First-principles data

Task: estimate the ωB97M-V//ωB97X-D3(BJ) result for the gas-phase dissociative electron attachment e⁻ + TiCp(NMe2) → Ti(NMe2) + Cp⁻ (remark: not checked against measurements; a ground state's spin is unsure).
Answer: thermochemical threshold at 0 K 2.59 eV

Q: What does r²SCAN+rVV10 give for polar Pca2₁ Hf0.5Zr0.5O2 containing Y on 6.25% of cation sites together with compensating O-site vacancies on 1.56% of O sites (zero stress, one Hf15Zr15Y2O63 special quasirandom structure (SQS)) (remark: not checked against measurements)?
A: The ⟨ε∞⟩ is 4.82.

Task: estimate the DFT-r2SCAN result for O interstitial in a TiN(001)/monoclinic HfO2(010)/TiN(001) stack containing 3.7 additional O per nm² (interface 2, 2.0 Å from the electrode's surface plane, 9.4×10¹³ /cm²) (remark: one site in one model; not checked against measurements).
Answer: ΔEf at the gate-electrode Fermi level, O2 molecules as reference -2.36 eV

Task: estimate the r²SCAN+rVV10 result for an antiparallel bilayer of GaSe in AbbA AccA stacking (site order: bottom to top, uppercase = anion) (remark: not checked against measurements).
Answer: energy relative to AbbA BaaB stacking 66.46 meV per unit cell and spacing of the atomic planes bounding the van der Waals gap 3.958 angstrom

Q: What does PBEsol at r²SCAN's lattice give for Al on Y's site next to interstitial H in cubic Y2O3 (Ia-3) (charge +1, C1 symmetry, local vibrational mode: the 3rd highest of 6, a bend or wag of H across its bond to O) (remark: the structure may be metastable in r2SCAN)?
A: The harmonic frequency is 837 cm⁻¹.

Q: What does ωB97M-V/SMD//B3LYP-D4 give for H3O⁺-assisted cleavage of the Si–O bond by HF in water for the Si(OSiH3)2F-OSiH3 cluster model of SiO2 (extra explicit H2O: 3, etchant: 1 mol/L, preassociated, mechanism: associative) (remark: this method missed its lab check)?
A: The electronic energy ΔE of the product complex referenced to the free reactants is -42.4 kJ/mol.

Q: What does rev-vdW-DF2//r²SCAN+rVV10 give for the reaction O-H* + MoO2Cl2 → O-MoO2Cl* + HCl at a full inhibitor layer of HCOOH (bound by HCOOH + OH* → CHO2* + H2O; 4.5 per nm²) on amorphous Al2O3 with 7.2×10¹⁴ OH/cm² (supercell area of 1.11 nm²) (remark: not checked against measurements; an unconfirmed saddle; one patch of a glass that a learned potential made; the slab has a lower form)?
A: The ΔE‡ relative to the separated reactants is 0.98 eV and the energy barrier with respect to the adsorbed state is 1.81 eV.

Task: estimate the ωB97M-V/SMD//B3LYP-D4 with no outer waters result for the aqueous [Rh(OH)4(H2O)2]⁻ ion (octahedral, S = 0).
Answer: WBI_min(Rh–OH) 0.41, greatest Wiberg bond index from Rh to a hydroxido ligand 0.53 and Rh–O(water) Wiberg bond order 0.23

Q: What does DD-PBE0 on HSE06 geometries give for interstitial H next to interstitial O in InGaZnO4 (P2/m) (Ga and Zn ordered in rows, charge 0, spin 1/2, about C1 symmetry, nucleus: Ga with 5 O at 1.84 to 2.17 Å, 3.58 Å from the atom with the most spin) (remark: this charge is never the stable one)?
A: The ⁶⁹Ga quadrupolar coupling constant CQ is 13.0 MHz and the spin-up minus spin-down electron count in the atom's Voronoi cell is 0.001 electrons.

Q: What does rev-vdW-DF2 give for SiClF3(ads) → SiClF2(ads) + F(ads) on Si-terminated TaSi2(10-12) (remark: not checked against measurements)?
A: The surface reaction energy ΔE, each adsorbate in its own cell is -0.33 eV.

Q: What does PBE0-D3(BJ)/SMD//B3LYP-D4 give for the conversion of HCl + Sn(OH)3(NHSn(OH)3) to Sn(OH)3(NH2) + SnCl(OH)3 in water (un-ionized molecules at 1 M in pure water, without explicit solvation) (remark: checked against only a few measurements)?
A: The ΔG_rxn at 25 °C is -76.2 kJ/mol.

Task: estimate the PBEsol on r²SCAN+rVV10 geometries result for a freestanding (100)-oriented Hf0.5Zr0.5O2 thin film 8 cation layers thick, cut from the ferroelectric orthorhombic Pca2_1 phase (polar axis [001], Hf planes alternating with Zr planes, O → 2 F substitution at a coverage of 2 per 26 Å² on each surface) (remark: not checked against measurements).
Answer: specific surface energy (mean of both faces, relative to the crystal and free HF and H2O at 0 K) -1.03 J m-2, excess energy over the bulk monoclinic (P21/c) polymorph and free HF and H2O molecules at 0 K -148.9 meV per cation, E(parent bulk) − E(monoclinic P21/c bulk) 55.2 meV per cation, E_sub per substitution of 2 F for one O on the pristine slab, using HF and producing H2O (negative when energetically favoured) -2.050 eV and vacuum level difference between the polar faces (positive minus negative) -0.16 eV